Calculated properties

compound; case; theory; remark; result
HCOOH* dissociating to HCOO* + H* on Ru(0001) at 1.3 chd/nm²; 1.59 nm² cell, chd: 1,3-cyclohexadiene; rev-vdW-DF2; "this method missed its lab check on clean surfaces' barriers; the search may have missed a lower arrangement of the layer; any barrier to entering the layer is left out"; ETS relative to the gas-phase reactant -0.61 eV
HCHO* → CH2* + O*, Rh(111), 2.5 Me-amd nm⁻² precoverage; 1.57 nm² cell, Me-amd: N,N'-dimethylacetamidinate; RPBE//rev-vdW-DF2; any barrier to entering the layer is left out; ETS relative to the gas-phase reactant 0.97 eV
Al(CH3)3_ad → Al(CH3)2_ad + CH3_ad on Br-precovered Al3Ti(110) (Al-term., 8.6 Br_ad/nm²); A = 1.4 nm²; rev-vdW-DF2; "this method missed its lab check on clean surfaces' barriers; the layer has a lower arrangement that the search missed; the surface itself rearranges; counts from the reactant's rearranged layer; the top may be too high, as its layer is in a higher form than the reactant's; may include a further rebuilding of the surface; any barrier to entering the layer is left out"; ETS relative to the gas-phase reactant 0.23 eV
HCOOH* dissociation to HCOO* and H* on the Ir(211) surface with 1.6 preadsorbed EtCp ligands per nm²; A = 1.82 nm²; r²SCAN+rVV10//rev-vdW-DF2; "the same calculation in rev-vdW-DF2 missed its lab check on clean surfaces' barriers; any barrier to entering the layer is left out"; ETS relative to the gas-phase reactant -1.18 eV
reaction TiCpCl3* → Ti(cyclo[CCHCHCHCH])Cl3* + H* on Al-terminated γ-TiAl(110) precovered with 7.3 CH3 per nm²; A = 1.37 nm²; r²SCAN+rVV10//rev-vdW-DF2; "the same calculation in rev-vdW-DF2 missed its lab check on clean surfaces' barriers; the barrier may be too high, as the path starts above the reactants' lowest state; the surface itself rearranges; counts from the reactant's rearranged layer; the top may be too high, as its layer is in a higher form than the reactant's; a lower path, on which other bonds change too, may exist; the slab's lower magnetic state isn't used"; "ETS relative to the gas-phase reactant 1.63 eV; coverage-induced shift of the transition-state energy from its clean-surface value, both relative to the gas phase 1.50 eV"
reaction Ni(CH2CHCH2)(Cp)* → Ni(cyclo[CCHCHCHCH])(CH2CHCH2)* + H* on Ni-terminated δ-Ni2Si(100) (axes b < a < c) precovered with 22.9 Ni per nm²; A = 1.05 nm²; RPBE//rev-vdW-DF2; the program warned about an electronic state; "ETS relative to the gas-phase reactant -0.91 eV; coverage-induced shift of the transition-state energy from its clean-surface value, both relative to the gas phase -1.17 eV"
surface reaction HCOOH(ads) → HCO(ads) + OH(ads) on C6H6-covered Mo(110) (1.7 C6H6 per nm²); A = 1.75 nm²; optB88-vdW//rev-vdW-DF2; "the same calculation in rev-vdW-DF2 missed its lab check on clean surfaces' barriers; any barrier to entering the layer is left out"; ETS relative to the gas-phase reactant -1.61 eV
the reaction RuCp2* → Ru(Cp)* + (Cp)* on Al-terminated RuAl(100) precovered with 3.1 CH3CH(CH2)CH3 per nm²; 1.61 nm² cell; RPBE//rev-vdW-DF2; DFT didn't follow the whole path; ETS relative to the gas-phase reactant 4.40 eV
reaction Pt(CH3)3(Cp)* → Pt(CH3)3* + (Cp)* on Si-terminated PtSi(011) (axes b < a < c) precovered with 2.5 H per nm²; A = 1.58 nm²; RPBE//rev-vdW-DF2; "the path may rise further; any barrier to entering the layer is left out; only an estimate, as no saddle converged"; ETS relative to the gas-phase reactant 0.59 eV
cyclo[CH2CH2CH2CH2CH2]* -> cyclo[CH2CH2CH2CH2CH]* + H* on Al-terminated Ni2Al3(10-11); -; RPBE//rev-vdW-DF2; -; ETS relative to the gas-phase reactant 1.28 eV
reaction Al(CH3)2Cl* → Al(CH3)2* + Cl* on Al-terminated θ-CuAl2(001) precovered with 3.8 (Cp) per nm²; A = 1.83 nm²; r²SCAN+rVV10//rev-vdW-DF2; "the same calculation in rev-vdW-DF2 missed its lab check on clean surfaces' barriers; the barrier may be far too high, as the path may not begin at the reactant's lowest pose; the surface itself rearranges; the layer rearranges into a higher form than its reference, and a lower one may exist; the search may have missed a lower arrangement of the layer; any barrier to entering the layer is left out; only an estimate, as no saddle converged"; ETS relative to the gas-phase reactant 0.40 eV
cleavage of SiH2Cl2* into SiH2Cl* + Cl* on a NbSi2(10-12) slab terminated by Si and pre-covered by 7.8 CH3 per nm²; A = 1.53 nm²; rev-vdW-DF2; "this method missed its lab check on clean surfaces' barriers; the surface itself rearranges; the layer rearranges into a higher form than its reference, and a lower one may exist; may include a further rebuilding of the surface; any barrier to entering the layer is left out"; ETS relative to the gas-phase reactant 0.61 eV